Calculated properties

InGaZnO₄ in the amorphous state, O atom (neighbours Zn at 1.86 Å (which has 3 O), Ga at 1.87 Å (4 O), Ga at 1.91 Å (4 O); 2.46 Å from the defect) at an O vacancy (charge 0; the missing O was bonded to 2 Ga and 2 Zn; nearest metals Ga at 1.4 Å, Zn at 1.6 Å, Zn at 2.3 Å, Ga at 2.4 Å and Zn at 3.5 Å) by r²SCAN with a full core hole (remark: such values missed their lab check; a learned potential made the glass) -> O K-edge absorption onset shift relative to the same atom without the defect 0.03 eV, O K-edge XANES centroid shift (same atom, with defect minus without) 0.02 eV
amorphous SiO2 with 4.1 OH per nm², etch step (*O)2SiCl2 + HCl(g) → (*O)SiCl3 + *OH (HCl breaking the Si-O back bond; once the site has reacted with 1 HCl), at the Si that starts bonded to O at 1.60, O at 1.61, Cl at 2.03 and Cl at 2.04 Å, whose 1.61 Å bond breaks, 1.45 nm² cell by r²SCAN+rVV10 (remark: this method missed its lab check on barriers; one patch of a glass that a learned potential made; one site of one small amorphous model; the surface is metastable, as it has a lower form) -> activation energy from the adsorbed state 1.39 eV, E_TS (relative to separated reactants) 0.99 eV, E_a,rev 1.12 eV